{"formula": "YRuAl intermetallic", "sg": "No. 62", "case": "recoil-free γ-ray resonance absorption by ruthenium-99", "xc": "DFT (r2SCAN)", "site-averaged isomer shift δIS (rel. to Ru metal) [mm/s]": 0.03}
{"formula": "Ti10CuSn6", "sg": "P-31m", "xc": "DFT (r2SCAN)", "11 component of the elastic stiffness tensor in Voigt notation [GPa]": 196, "12 component of the elastic stiffness tensor in Voigt notation [GPa]": 98.3, "13 component of the elastic stiffness tensor in Voigt notation [GPa]": 53.3, "33 component of the elastic stiffness tensor in Voigt notation [GPa]": 206, "44 component of the elastic stiffness tensor in Voigt notation [GPa]": 46.3, "15 component of the elastic stiffness tensor in Voigt notation [GPa]": 27.8}
{"formula": "barium strontium copper germanide (BaSrCu2Ge2)", "sg": "No. 164", "xc": "DFT (r2SCAN)", "average Bader charge of Ba [e]": 1.24, "average Bader charge of Sr [e]": 1.40, "average Bader charge of Cu [e]": -0.39, "average Bader charge of Ge [e]": -0.93}
{"formula": "rubidium calcium copper chloride (Rb2CaCuCl5)", "sg": "No. 36", "xc": "r²SCAN+rVV10", "average volume per atom [Å³ per atom]": 27.3}